Simulation summary

crystal, case, functional, remark, QTAIM charge of the In atom [e], total ligand charge by Bader partitioning [e], In atom outward displacement [Å], minimum In-surface bond length [Å], residual coordination number of the In atom to the surface
fluorinated (111)-oriented slab of bixbyite In2O3 with 3.4 × 10¹⁴ fluorine atoms per cm², "top In atom (originally bonded to 3 O and 3 F) carrying 1 NH3, 1.78 nm² surface cell", r2SCAN+rVV10, a state may be metastable, 1.96, 0.18, 0.20, 2.11, 6